Simulation summary

| crystal | case | theory | remark | result |
|---|---|---|---|---|
| the Σ53 (950)[001] symmetric tilt grain boundary in fcc Al | - | LAK + Landauer transport | the same calculation in r2SCAN missed its lab check | specific resistance 0.418 fΩ m²; mean electron reflection probability 36.5 %; Landauer conductance per area 0.8730 ×10¹⁵ S/m² |
| hcp Ru(0001) / melt-quenched TaN (thickness ≈ 20 Å) / hcp Ru(0001) trilayer | lowest-energy structure of 3 small-cell samples, stack written from bottom to top, close-packed directions parallel | LAK + Landauer transport | the same calculation in r2SCAN missed its lab check on sharp joins of pure metals; a learned potential made the glass | specific resistance 7.05 fΩ m²; mean electron reflection probability 92.3 %; Landauer conductance per area 0.1308 ×10¹⁵ S/m² |
| Σ5 (110)/(7-10)[001] asymmetric tilt grain boundary in fcc Ir | - | PBEsol with spin–orbit coupling + Landauer transport | the same calculation in r2SCAN missed its lab check; may not be converged | specific resistance 0.710 fΩ m²; mean electron reflection probability (incident from the (110) grain) 57.6 %; mean electron reflection probability (incident from the (7-10) grain) 57.8 %; Landauer conductance per area 0.8138 ×10¹⁵ S/m² |
| fcc Rh(111)–C40 NbSi2(0001) contact | listed bottom to top, 3:1 surface-cell match, strain ≤ 1.5%, close-packed rows parallel | PBEsol + Landauer transport | the same calculation in r2SCAN missed its lab check on sharp joins of pure metals; an idealized interface | specific resistance 2.69 fΩ m²; mean electron reflection probability (incident from the lower Rh) 89.2 %; mean electron reflection probability (incident from the upper NbSi2) 36.1 %; Landauer conductance per area 0.2329 ×10¹⁵ S/m² |
| the Σ49 (853)[-111] symmetric tilt grain boundary in bcc W | - | PBEsol with spin–orbit coupling + Landauer transport | the same calculation in r2SCAN missed its lab check | specific resistance 1.36 fΩ m²; mean electron reflection probability 51.5 %; Landauer conductance per area 0.3779 ×10¹⁵ S/m² |
| Rh2Si-terminated MnP-type RhSi(101) / 4 atomic planes of hcp Ru(0001) / Rh2Si-terminated MnP-type RhSi(101) junction | listed from the bottom up, matched at 3:12:3 surface cells, strained by up to 2.8%, close-packed rows parallel, the two leads twinned | r2SCAN + Landauer transport | this method missed its lab check on sharp joins of pure metals; an idealized interface; may not be converged; sensitive to the cell, as the crystal has few channels | specific resistance 11.2 fΩ m²; mean electron reflection probability 68.1 %; Landauer conductance per area 0.06061 ×10¹⁵ S/m² |
| the Σ3 (77-8)/(-1-14)[1-10] asymmetric tilt grain boundary in bcc Ta | - | LAK + Landauer transport | the same calculation in r2SCAN missed its lab check | specific resistance 0.477 fΩ m²; mean electron reflection probability (incident from the (77-8) grain) 43.2 %; mean electron reflection probability (incident from the (-1-14) grain) 44.9 %; Landauer conductance per area 0.9244 ×10¹⁵ S/m² |
| bcc Mo(110) / fluorite PtAl2(110) junction | lower crystal first, 14:4 ratio of surface cells, max. strain 2.5%, 14° between close-packed directions of adjacent crystals | PBEsol with spin–orbit coupling + Landauer transport | the same calculation in r2SCAN missed its lab check on sharp joins of pure metals; an idealized interface | specific resistance 1.61 fΩ m²; mean electron reflection probability (incident from the lower Mo) 68.1 %; mean electron reflection probability (incident from the upper PtAl2) 55.5 %; Landauer conductance per area 0.3827 ×10¹⁵ S/m² |